Simulation summary

Compound	Symmetry	System	Functional	ΔR between polarizations at 555 nm [points]
RbNaMgSb	P4/nmm	-	DFT-r2SCAN	33
Ba₄PbBi₃O₁₂	R-3	-	DFT-r2SCAN	1
Sr7LaBi6Br2	Fm-3m	-	r²SCAN+rVV10	0
Al₃Zr₁₀N₁₆	R-3m	-	DFT-r2SCAN	2
Sr₄Ta₃VO₁₂	P4/mnc	wavelength: 555, thickness: 200	DFT-r2SCAN	3
PdGaO2	R-3m	-	DFT-r2SCAN	4
CaLaC₄	I4₁/amd	-	DFT-r2SCAN	53
Ti2O2N	C2/c	-	DFT-r2SCAN	11
TaW2O7F2	C2	-	DFT-r2SCAN	6
MgHfZrN₃	C2/m	-	DFT-r2SCAN	9
MgTi3N4	Pm-3m	-	DFT-r2SCAN	0
Ac₄SbS₃	C2/m	-	DFT-r2SCAN	3
Sr₈TiSb	P4/nmm	wavelength: 555, thickness: 10	DFT-r2SCAN	2
W₆O₁₅N	Pmma	-	DFT-r2SCAN	48
K2TlW2Mo2O12	P-4m2	-	DFT-r2SCAN	5